Calculations on Mg2Hf3Zr2O12 (P-1) with r2SCAN, of the electrons alone, at long wavelengths yield a n_max − n_min of 0.072 and an index of refraction of 2.054.
Calculations on A-type Y2O3 (P-3m1) with r2SCAN, of the electrons alone, at long wavelengths yield a n_max − n_min of 0.050 and an index of refraction of 2.028. Measurements on Y2O3 (Ia-3) find a refractive index of 1.92 (mean index).